DFT results

With r2SCAN, we obtain for BaRh$_2$Ge$_2$ in I4/mmm, tetragonal a G-modulus of 43 GPa and a Young modulus of 108 GPa.
Calculations on PuNi$_5$H$_6$ in P3m1, trigonal with r2SCAN yield a formation enthalpy of -0.2 eV atom⁻¹.
With HSE06+D3, we obtain for BeSnF$_4$ in P2$_1$/m, monoclinic a calculated direct gap E$_g$^dir of 5.93 eV, a volumetric mass density of 3.94 g/cm^3 and an energy above the convex hull of competing phases of 0 meV per atom.
Calculations on Th3Pd3Bi4 in I-43d with PBE yield a volumetric mass density of 11.88 g/cm^3, an energy above the convex hull of competing phases of -117 meV per atom and a cohesive energy of 4.84 eV atom⁻¹.
With PBE, we obtain for USbS in P4/nmm, tetragonal a formation enthalpy of -0.9 eV atom⁻¹.
Calculations on LiCaAl$_3$N$_4$ in I4$_1$/a, tetragonal with r2SCAN+rVV10 yield a volumetric mass density of 3.09 g/cm^3, an energy above the convex hull of competing phases of 12 meV per atom and a cohesive energy of 5.25 eV atom⁻¹.
With PBE, we obtain for CrVO$_3$ in R3c, rhombohedral a net magnetic moment μ of 0.2 Bohr magnetons per atom.
Calculations on Cs$_2$CaYBr$_6$ in R3m, rhombohedral with r2SCAN+rVV10 yield a net magnetic moment μ of 0.0 Bohr magnetons per atom.